{"compound": "TlAgTe", "space_group": "Pnma", "method": "HSEsol", "theoretical smallest valence-to-conduction band separation at the same k-point [eV]": 0.97, "D_calc [g/cm3]": 8.97, "energy above the convex hull of competing phases [meV atom⁻¹]": -14}
{"compound": "Mn3SiO5", "space_group": "C2/m", "method": "r2SCAN+U", "theoretical smallest valence-to-conduction band separation at the same k-point [eV]": 2.24}
{"compound": "low-temperature tetragonal Pr2NiO4", "method": "r2SCAN+U", "remark": "4f levels left out", "theoretical smallest valence-to-conduction band separation at the same k-point [eV]": 2.94}
{"compound": "cesium manganese molybdenum chloride CsMnMoCl6", "space_group": "F-43m", "method": "DFT-PBE", "theoretical smallest valence-to-conduction band separation at the same k-point [eV]": 0.96}
{"compound": "marcasite-type FeSe2", "space_group": "Pnnm", "method": "DFT-PBE", "theoretical smallest valence-to-conduction band separation at the same k-point [eV]": 0.83}
{"compound": "rubidium silver fluoride RbAgF6", "space_group": "R-3", "method": "DFT-HSE06", "theoretical smallest valence-to-conduction band separation at the same k-point [eV]": 3.68}
{"compound": "Sr4SbI5", "space_group": "Cmmm", "method": "DFT-HSE06", "theoretical smallest valence-to-conduction band separation at the same k-point [eV]": 2.19}
{"compound": "lanthanum tantalum oxide LaTa3O9", "space_group": "P4/mmm", "method": "DFT-r2SCAN", "theoretical smallest valence-to-conduction band separation at the same k-point [eV]": 1.18}
{"compound": "Cd4OF6", "space_group": "P-42m", "method": "DFT-r2SCAN", "theoretical smallest valence-to-conduction band separation at the same k-point [eV]": 1.17}
{"compound": "AgCaTeF", "space_group": "P4/nmm", "method": "r2SCAN+rVV10", "theoretical smallest valence-to-conduction band separation at the same k-point [eV]": 1.87}
{"compound": "lutetium bismuth oxide Lu3BiO3", "space_group": "Imm2", "method": "DFT-r2SCAN", "theoretical smallest valence-to-conduction band separation at the same k-point [eV]": 0.89}
{"compound": "Li2ZnB2O5", "space_group": "P1", "method": "DFT-HSE06", "theoretical smallest valence-to-conduction band separation at the same k-point [eV]": 6.25, "D_calc [g/cm3]": 3.18}